Formula & Space group & System & Method & Remark & Result \\
\hline
zinc-blende ZnSe & F-43m & Be on Zn's site, neutral & HSE06 (partly with r²SCAN force constants) + T-matrix & not checked against measurements; a lower structure may have been missed; this charge state may not be the stable one & lowest resonant phonon-scattering frequency, sharp or broad, from the scattering phase shifts 3.1 THz \\
amorphous Ga-Zn oxide (Ga:Zn = 2:1) & - & O atom (neighbours Ga at 1.86 Å (which has 4 O), Ga at 1.87 Å (4 O), Zn at 1.98 Å (4 O); 2.4 Å from the defect) at an O vacancy (charge +2; the missing O was bonded to 2 Ga and 1 Zn; nearest metals Zn at 1.7 Å, Ga at 2.2 Å, Ga at 2.6 Å, Ga at 3.1 Å and Zn at 3.1 Å), 1 eV broadening, energy scale calibrated to ZnO's measured peak & LAK with a full core hole on r²SCAN geometries & not checked against measurements; a learned potential made the glass; includes a lasting rearrangement of the glass & X-ray absorption cross-section σ at O K-edge peak 1 of 2 1.47 Mb; cross section at the 2nd of 2 maxima in the O K-edge NEXAFS 0.47 Mb \\